PW91 run on Hf5CN4 [I4/m], V_Hf^{0} (next to 2 C and 4 N), calculated in a cell of 30 atoms finished: average DOS within approximately ±0.4 eV of the Fermi level = 0.229 states/eV per atom
DFT-r2SCAN run on Ti2Nb2CN3 [Cmmm] finished: average DOS within approximately ±0.4 eV of the Fermi level = 0.370 states/eV per atom
DFT-PBEsol run on Ta2HfC3 [Immm], (001) biaxial strain ε = -1.5% (a {110} plane of the underlying cubic structure) finished: average DOS within approximately ±0.4 eV of the Fermi level = 0.263 states/eV per atom
DFT-r2SCAN run on LiPdGaCl6 [P-31c] finished: average DOS within approximately ±0.4 eV of the Fermi level = 0.482 states/eV per atom
DFT-PBEsol run on Ni5Pt2IrSi8 [Pm] finished: average DOS within approximately ±0.4 eV of the Fermi level = 0.262 states/eV per atom
DFT-r2SCAN run on Ti7Nb3Si6 [P-62m] finished: average DOS within approximately ±0.4 eV of the Fermi level = 0.792 states/eV per atom
DFT-PBE run on TiC [P63/mmc] finished: average DOS within approximately ±0.4 eV of the Fermi level = 0.140 states/eV per atom
DFT-PBE run on Pb7Ba3Ge2 [C2/m] (remark: doubtful) finished: average DOS within approximately ±0.4 eV of the Fermi level = 0.492 states/eV per atom
DFT-PBE run on ordered W0.5Mo0.5Te2 [P21/m], Bi_Te (site 3 of 4), substituted fraction x = 1/16 finished: average DOS within approximately ±0.4 eV of the Fermi level = 0.364 states/eV per atom
DFT-PBE run on D023 Al3Hf, Sc_Hf, substituted fraction x = 1/10 finished: average DOS within approximately ±0.4 eV of the Fermi level = 0.279 states/eV per atom
DFT-r2SCAN run on W2MoN3 [P3m1] finished: average DOS within approximately ±0.4 eV of the Fermi level = 0.645 states/eV per atom
DFT-r2SCAN run on Li [Im-3m], V_Li^{0}, calculated in a cell of 32 atoms finished: average DOS within approximately ±0.4 eV of the Fermi level = 0.443 states/eV per atom